Simulation summary

Within RPBE ΔSCF on r²SCAN+rVV10 geometries, a surface Ti atom (bonded to 5 N, and to C of the adsorbate; 0.1 Å below the adsorbate-free surface's top heavy atom; one of 2 alike) beside the adsorbed product of the step RuCp2 → Ru(C5H5)* + C5H5* on clean TiN(100) slab (0.86 nm⁻² coverage) (remark: its lab check passed, but had no case like this; the product may have lower forms) is found to have a Ti 2p3/2 binding energy shift relative to the substrate peak of 0.15 eV.